## NbIn (P21/m)
r2SCAN meta-GGA results
interband contribution to ε_2 at 0.5 eV: 52
interband contribution to ε_2 at 0.75 eV: 40
interband contribution to ε_2 at 1 eV: 27
interband contribution to ε_2 at 1.25 eV: 29
interband contribution to ε_2 at 1.5 eV: 24
interband contribution to ε_2 at 2 eV: 24